{"compound": "MAX-phase GaTi2C", "system": "point defect Va_Ga^{0}, 32-atom cell", "method": "PBEsol", "density of states within about 0.4 eV of the Fermi level [states/eV per atom]": 0.475}